DFT results

1. 2H-aluminum nitride, Mg–O defect pair (MgAl–ON), charge +1, spin 1/2, about Cs symmetry, nucleus: N with 3 Al at 1.91 Å and 1 Mg at 2.21 Å, with the most spin: HSE06 principal component of A(¹⁴N) with the smallest absolute value -14.0 MHz, nitrogen-14 hyperfine interaction tensor eigenvalue with the middle absolute value -14.0 MHz, ¹⁴N HFC tensor principal value of greatest magnitude 74.6 MHz, part of the ¹⁴N hyperfine constant a_iso due to core-electron spin polarization -29.4 MHz